1. reaction Al(C2H5)(acac)* → Al(acac)* + C2H5* on Al-terminated θ-CuAl2(001), acac: acetylacetonate: RPBE//rev-vdW-DF2 (remark: this method puts whole depositions too far uphill; the surface itself rearranges) ΔE of reaction with adsorbates at infinite separation 0.88 eV